Computed values

formula, symmetry, system, functional, remark, result
a-SiO₂ with a surface Si-CH₃ concentration of 4.1 × 10¹⁴ cm⁻², -, "etch step (*O)3Si(CH3) + HF(g) + HF(g) → (*O)2SiF(CH3) + *OH + HF(g) (HF breaking the Si-O back bond, with a second HF as the proton's relay), at the Si that starts bonded to O at 1.62, O at 1.64, O at 1.67 and C at 1.85 Å, whose 1.62 Å bond breaks, 1.45 nm² cell", transition-state theory on r²SCAN+rVV10, this method missed its lab check on barriers; may include the release of crowding strain; one patch of a glass that a learned potential made; one site of one small amorphous model, "log10 of the forward rate constant (s⁻¹) at 25 °C, starting from the adsorbed reactant -0.3; log10 of the forward rate constant (s⁻¹) at 250 °C, starting from the adsorbed reactant 4.5; log10 of the forward rate constant (s⁻¹) at 600 °C, starting from the adsorbed reactant 6.9"
IGZO, P2/m, "Gaᵢ, Ga and Zn ordered in rows, charge +2, spin 1/2, about Cs symmetry, nucleus: O with 1 Ga at 1.91 Å, 1 Zn at 2.08 Å and 2 In at 2.22 Å, 2.96 Å from the atom with the most spin, mean of 2 alike", DD-PBE0 on HSE06 geometries, this charge is never the stable one, ¹⁷O Fermi contact term -88.2 MHz; ¹⁷O anisotropic HFCC A_aniso (A∥ = A_iso + 2A_aniso) -12.6 MHz; e²qQ/h for ¹⁷O -2.67 MHz; Voronoi spin population of the atom 0.084 electrons